First-principles data

* the gas-phase dissociative electron attachment e⁻ + HiPr-fmd → (CH3)2CHNCHNH⁻ + iPr, parent molecule: N,N'-diisopropylformamidine: r2SCAN-D4//ωB97X-D3(BJ) (remark: not checked against measurements) 0 K thermochemical threshold energy 1.25 eV
* WCl3⁺ + H + 2e⁻ channel in electron ionization of gaseous WHCl3: CCSD(T)//ωB97X-D3(BJ) (remark: not checked against measurements; a ground state's spin is unsure) 0 K thermochemical threshold energy 11.05 eV
* chain-C6 adsorbed on Si-terminated MnP-type RhSi(011) (axes b < a < c), chain-C6: a chain of bare carbon atoms: rev-vdW-DF2 net charge of the adsorbed species by Bader analysis -2.50 e, adsorption-induced work function change at a coverage of one adsorbate per 1.58 nm² 0.24 eV, highest harmonic vibrational frequency of the adsorbate 2037 1/cm
* β-Si3N4(0001) with 6.0 × 10¹⁴ cm⁻² OH and 6.0 × 10¹⁴ cm⁻² NH, reaction O-H* + Mo(NtBu)2(NMe2)2 → O-Mo(NtBu)2(NMe2)* + HNMe2 (Mo(NtBu)2(NMe2)2 = bis(tert-butylimido)bis(dimethylamido)molybdenum), 1.50 nm² cell, gas at 10 Pa: transition-state theory on HSE06-D3(BJ)//r2SCAN+rVV10 (remark: r2SCAN+rVV10 missed its lab check on sticking probabilities; a lower path may exist; the saddle may be that of another motion; the slab has a lower form) Arrhenius activation energy of the reaction from the adsorbed state at 250 °C 0.12 eV, base-10 logarithm of the unimolecular rate constant from the adsorbed state in s⁻¹ at 250 °C 10.6, log10 of the reverse rate constant in s⁻¹ at 250 °C 9.3, log10 of the fraction of impinging molecules that react at 250 °C 0.0
* aluminum on the ruthenium sublattice at the asymmetric Σ75 boundary between (3 -4 0) and (2 -11 10) grains of CsCl-type RuAl misoriented by 52.2°, lowest arrangement found, 5.99 antisite atoms per nm²: LAK + Landauer transport (remark: the same calculation in r2SCAN missed its lab check on pure metals' clean boundaries; a lower structure may exist; may depend on the cell's size) ASR (area-specific resistance) 2.80 fΩ m², mean electron reflection probability for incidence from the (3 -4 0) grain 79.1 %, mean electron reflection probability for incidence from the (2 -11 10) grain 79.2 %, ballistic Landauer conductance per unit area 0.2826 ×10¹⁵ S/m²
* amorphous 1:3:6 indium-gallium-zinc oxide, Zn atom (neighbours O at 1.86, 1.91 and 1.93 Å; nearest metal Ga at 3.03 Å; 2.18 Å from the defect) at an O vacancy (charge +1; the missing O was bonded to 1 In, 2 Ga and 1 Zn; nearest metals Ga at 1.7 Å, Zn at 2.2 Å, In at 2.6 Å, Ga at 2.8 Å and Ga at 3.1 Å): DFT (r2SCAN) (remark: a learned potential made the glass; this form is never the stable one in HSE06) s-like net spin within the atom's PAW radius 0.005 electrons, p-projected spin density integrated over the atomic PAW sphere 0.010 electrons, d component of the site-projected spin magnetisation (PAW sphere) 0.007 electrons
* gas-phase reaction GeCl3(NHEt) → GeHCl3 + HN=CHMe: ωB97M(2)//PBE0-D3(BJ) (remark: not checked against measurements) ΔrH(298 K) 114.4 kJ/mol
* second intermediate in the aqueous cleavage of the Ge-H bond of GeF3-H by HF2⁻, 3 further explicit waters, etchant at 1 mol/L, associative path; at this point: adduct: ωB97M-V/SMD//B3LYP-D4 Wiberg bond index (WBI) for the Ge-H bond to the departing group 0.83, central Ge atomic charge (IAO) 1.60 e, IAO partial charge of the leaving hydrogen atom -0.20 e
* A-La2O3, interstitial silicon, with the pure elements as reservoirs: hybrid DFT (HSE06) (remark: a lower state may be missing; not checked against measurements) defect formation energy E^f for a mid-gap Fermi level -0.11 eV, ground-state defect charge for EF − EV = Eg/2 4 e, ΔEf(q = +4) with the Fermi energy at the VBM -10.66 eV, ΔEf(q = +2) with the Fermi energy at the VBM -3.71 eV, ΔEf(q = 0) with the Fermi energy at the VBM 4.64 eV
* low-density non-crystalline InGaZnO4 (mass density 5.24 g/cm³), O atom (bonded to 2 In and 1 Ga; 3.55 Å from the defect) at interstitial H (charge -1; as a hydroxyl; nearest metals Zn at 2.6 Å, In at 2.7 Å, In at 2.7 Å, Ga at 3.0 Å and Ga at 3.3 Å): LAK on r2SCAN geometries (remark: such values missed their lab check; a learned potential made the glass; metals trap two of the electrons, and in HSE06 such forms are almost never as stable as charge +1; includes a lasting rearrangement of the glass) C_Q(¹⁷O) 4.58 MHz
* 5-cation-layer free-standing (11-20) slab of hexagonal wurtzite AlN (P63mc), bare: one-shot HSE06 on r2SCAN+rVV10 orbitals and geometries (remark: not checked against measurements) E_surf (mean of both faces) 2.46 J/m², relative energy (bulk P63mc wurtzite taken as zero) 819.3 meV per cation
* SiC in F-43m, 1/2[1-10](111) slip, in the shuffle set, under 3% tensile strain along the plane's normal, counting the work against that constant stress: PBEsol on r2SCAN geometries (remark: not checked against measurements) unstable stacking energy, atoms relaxed laterally as well as along the fault normal 3267 mJ/m²
* GaSb, arsenic atom occupying a gallium lattice site: hybrid DFT (HSE06) (remark: a further charge may be stable) lowest stable charge state 0.00 e
* gaseous Et2S, name: diethyl sulfide: ωB97M-V without VV10//ωB97X-D3(BJ) (remark: not checked against measurements) mean electronic polarisability at zero frequency 11.0 Å³
* the aqueous cleavage of the Si-N bond of Si(NH2)3-NHSiF3 (a cluster model of silicon nitride) by HF2⁻, 3 further explicit waters, etchant at 1 mol/L, associative path: ωB97M-V/SMD//B3LYP-D4 (remark: this method missed its lab check; probably overstates the barrier, as another protonated group would leave first; ωB97M-V's Si-N barriers are far below those from measured etch rates) gas-phase electronic component of the free-energy barrier at 25 °C 56.1 kJ/mol, solvation contribution to the Gibbs free energy of activation (implicit solvent, 25 °C) 42.9 kJ/mol, zero-point energy contribution to the Gibbs free energy of activation at 25 °C -21.2 kJ/mol, thermal enthalpy part of the Gibbs energy barrier at 25 °C -1.8 kJ/mol, -TΔS term in the Gibbs free energy barrier at 25 °C 2.2 kJ/mol
* HF adsorbed on bare α-MoO3(010), coverage 0.77 per nm², intact: r2SCAN+rVV10 E_def(surface) 0.04 eV, adsorbate deformation energy 0.00 eV, adsorbate-surface interaction energy relative to the deformed fragments -0.34 eV, non-local van der Waals contribution to the adsorption energy -0.10 eV, ΔZPE of adsorption 0.06 eV, highest harmonic wavenumber of the adsorbate 3856 1/cm